Simulation summary

* amorphous InGaZnO4, O atom (bonded to 3 In and 1 Ga; 2.81 Å from the defect) at an O vacancy holding two H (charge 0; as two H on metals; the missing O was bonded to 2 In and 1 Zn; nearest metals In at 2.0 Å, In at 2.4 Å, Zn at 3.2 Å, Ga at 3.3 Å and Ga at 3.6 Å): r²SCAN (remark: not checked against measurements; a learned potential made the glass; with the core hole its sign may differ) initial-state O 1s binding-energy shift (relative to its element's mean in the defect-free film) 0.11 eV, initial-state O 1s binding-energy shift (relative to the same atom without the defect) -0.01 eV